Computed values

Q: What does PBEsol ΔSCF on r²SCAN+rVV10 geometries give for a C atom (in a molecule with no bond to the surface; bonded to 3 H and C; one of 12 alike) of intact adsorbed Hf(OtBu)4 on (0001)-oriented β-Si<sub>3</sub>N<sub>4</sub> with surface concentrations of 6.0 × 10¹⁴ NH<sub>2</sub>/cm² and 6.0 × 10¹⁴ NH/cm² (coverage 0.67 per nm²) (remark: its lab check passed, but had no case like this)?
A: The core-level C 1s binding energy (from the vacuum level of the adsorbate-free surface, calibrated to one measured line) is 289.31 eV.

Task: estimate the GGA-PBEsol result for grain-boundary diffusion of P in the Σ9 (114)[1-10] symmetric tilt boundary of bcc Mo (remark: the same calculation in r2SCAN missed its lab check).
Answer: energy of the substitutional P above the most stable state of P there 0.00 eV and energy of the P interstitial or interstitialcy above the most stable state of P there 0.26 eV

Q: What does harmonic transition-state theory on r²SCAN+rVV10//rev-vdW-DF2 give for the step CH<sub>3</sub>OH* → CH<sub>3</sub>* + OH* on the (10-15) surface of ruthenium precovered with 1.8 PhEt per nm² (1.69 nm² cell, PhEt: ethylbenzene) (remark: the same calculation in rev-vdW-DF2 missed its lab check on clean surfaces' barriers; only an estimate, as no saddle converged)?
A: The log10 of the forward rate constant in s⁻¹ (200 °C) is -3.5, the log10 of the forward rate constant in s⁻¹ (300 °C) is -0.6, the log10 of the forward rate constant in s⁻¹ (400 °C) is 1.5, the log10 of the backward rate constant in s⁻¹ (300 °C, per site at unit coverages) is -14.6 and the log10 of the reaction probability per collision from the gas (300 °C, if the layer doesn't block it) is -10.1.

Task: estimate the r²SCAN with HSE06 band edges result for substitutional Fe on the Zn site in zincblende ZnS (No. 216) (remark: a further charge may be stable; this method missed its lab check).
Answer: highest stable charge 1 e and lowest stable charge -1 e

Q: What does PBEsol ΔSCF on r²SCAN geometries give for a pair made of substitutional Zr on the Sc site and substitutional Zr on the Sc site in cubic Sc<sub>2</sub>O<sub>3</sub> (No. 206) (charge -2, on the Sc site with 6 O at 2.08 to 2.16 Å, atom: Zr with 6 O at 2.04 to 2.46 Å, part of the defect) (remark: such values missed their lab check, which had only other elements; less sure, as charge may have moved towards the hole)?
A: The core-level Zr 3d binding-energy shift (relative to Zr on Sc's site at charge +1) is -2.66 eV.

Q: What does PBEsol at r²SCAN's lattice give for a pair made of H in an interstitial position and a Se vacancy in zincblende ZnSe (No. 216) (charge -1, C2v symmetry, local vibrational mode: the highest of 3, an asymmetric Zn-H-Zn stretch) (remark: the cell may be too small; rough, as the stretch pulls hard on its neighbours)?
A: The harmonic wavenumber (64-site cell, one k-point) is 1362 cm-1.

Task: estimate the HSE06 ΔSCF on r²SCAN+rVV10 geometries result for a C atom (in C9H17N2O3Zr; bonded to 3 H and N; one of 3 alike) of the adsorbed product of the step O-Zr(C5H5)(NMe2)2* + O3 → O-Zr(C5H5)(NMe2)(NMeCH2-OOOH)* (earlier: ZrCp(NMe2)3 binds at O-H and loses NMe2 as HNMe2) on α-cristobalite SiO<sub>2</sub>(101) with 4.9 Q³ silanols/nm² (coverage 0.61 per nm²) (remark: not checked against measurements; the product may have lower forms).
Answer: core-level C 1s binding-energy shift (relative to C bonded to 3 H and N in gaseous ZrCp(NMe2)3) 0.48 eV

Task: estimate the rev-vdW-DF2 result for the dissociation step Rh(CH<sub>2</sub>CHCH<sub>2</sub>)<sub>3</sub>(ad) → Rh(CH<sub>2</sub>CHCH<sub>2</sub>)<sub>2</sub>(ad) + CH<sub>2</sub>CHCH<sub>2</sub>(ad) on Rh(211) precovered with 2.2 × 10¹⁴ CH<sub>2</sub>CHCH<sub>2</sub>/cm² (1.78 nm² cell) (remark: this method missed its lab check on clean surfaces' barriers; no saddle, as the path falls straight to the products).
Answer: energy of the proposed path's top above the adsorbed reactant 0.03 eV and energy of the proposed path's top relative to the gas-phase reactant -2.12 eV

Task: estimate the binary-encounter-Bethe (BEB) theory on G0W0 levels//ωB97X-D3(BJ) result for gaseous Al(NEtMe)3 (name: tris(ethylmethylamido)aluminium) (remark: not checked against measurements).
Answer: electron-impact ionization rate coefficient (Maxwellian electrons, kT = 2 eV) 1.3e-15 m³/s, electron-impact ionization rate coefficient (Maxwellian electrons, kT = 3 eV) 9e-15 m³/s, electron-impact ionization rate coefficient (Maxwellian electrons, kT = 5 eV) 5.4e-14 m³/s and electron-impact ionization rate coefficient (Maxwellian electrons, kT = 10 eV) 2.7e-13 m³/s

Task: estimate the PBEsol ΔSCF on r²SCAN+rVV10 geometries result for a surface Hf atom (bonded to 3 O and 4 F, and to O of the adsorbate; 2.1 Å below the adsorbate-free surface's top heavy atom) beside intact adsorbed H2O2 on fluorinated monoclinic HfO<sub>2</sub>(-111) with a surface F density of 18.3 × 10¹⁴ cm⁻² (coverage 0.76 per nm²) (remark: its lab check passed, but had no case like this; the surface is metastable, as it has a lower form; a bond of the surface opens; less sure for a transition metal in a compound).
Answer: core-level Hf 4f7/2 binding-energy shift (relative to the substrate's own line) 0.92 eV

Task: estimate the r²SCAN ΔSCF result for a pair made of substitutional Ti on the Hf site and substitutional Sr on the Hf site in ZrHfO<sub>4</sub> (No. 7) (polar orthorhombic phase, Hf and Zr in alternate (001) planes, charge -2, atom: O with 1 Ti at 1.79 Å, 1 Zr at 2.20 Å and 1 Sr at 2.45 Å, 1.8 Å from the defect) (remark: such values missed their lab check).
Answer: core-level O 1s binding-energy shift (relative to the same site in the perfect crystal) -0.38 eV, core-level O 1s binding-energy shift (relative to the mean over O's sites in the perfect crystal) -0.60 eV, initial-state part of the O 1s shift (relative to the same site in the perfect crystal) -0.04 eV and final-state (screening) part of the O 1s shift (relative to the same site in the perfect crystal) -0.34 eV

Q: What does rev-vdW-DF2 give for interstitially dissolved B in the subsurface region of TiSi(210) terminated by Si and Ti (axes b < c < a, 1.0 B atoms/nm², most stable site 2.15 to 4.3 Å deep)?
A: The vibrational frequency of B in the fixed host (lowest of three modes) is 409 cm⁻¹, the vibrational frequency of B in the fixed host (middle of three modes) is 638 cm⁻¹ and the vibrational frequency of B in the fixed host (highest of three modes) is 696 cm⁻¹.

Task: estimate the r²SCAN on HSE06 geometries result for a pair made of F in an interstitial position and substitutional Be on the Si site in 4H-SiC (4H polytype, charge 0, spin 1/2, on the hexagonal site of Si, about Cs symmetry, nucleus: C with 4 Si at 1.88 to 1.89 Å, 2.84 Å from the atom with the most spin) (remark: in a test radical the isotropic part was over 25% off the all-electron value).
Answer: isotropic ¹³C hyperfine coupling a 25.9 MHz and axial ¹³C hyperfine coupling b (A∥ = a + 2b) 6.27 MHz

Q: What does HSE give for Ge on Ga's site with added H near the interface of amorphous HfO2 on amorphous InGaZnO4 (2.9 Å into the amorphous InGaZnO4 from interface 1) (remark: one site in one model)?
A: The net spin moment (charge state +2) is 0.00 μB.

Task: estimate the HISS + one-dimensional multiphonon theory with HSE06 coupling result for substitutional Ag on the Ge site in tetragonal GeO<sub>2</sub> (net spin 0 μB at charge +1 and 1 μB at charge 0, in a metastable form at charge +1) (remark: other routes probably dominate; such values missed their lab check badly, and real capture can be far faster).
Answer: direct multiphonon capture cross-section at 300 K (hole capture at charge 0) 3e-22 cm²

Task: estimate the r²SCAN ΔSCF result for an O atom (bonded to 3 Hf at 2.02 to 2.13 Å; 2.7 Å from the defect's centre; 4.5 Å into the monoclinic HfO2(010) from the electrode's outer plane) at interstitial C (2.1 Å into the monoclinic HfO2(010) from the electrode's outer plane) in a stack of monoclinic HfO2(010) between TiN(001) electrodes (remark: atoms' shifts narrowly missed their lab check; one small model of the interface; the stack has a lower, rebuilt form; includes a wider rearrangement of the stack; atoms move off their sites; the oxide's binding energies are probably too high).
Answer: core-level O 1s binding energy (from the Fermi level, calibrated to one measured line) 530.59 eV